Simulation summary

DFT-r2SCAN run on CsCl-type LaZn [Pm-3m], (211) surface (remark: perhaps lowered by a distortion) finished: surface energy σ = 0.91 J m⁻²
DFT-HSE06 run on monoclinic ZnNa2GeO4 [No. 7] finished: net magnetic moment μ = 0.00 Bohr magnetons per atom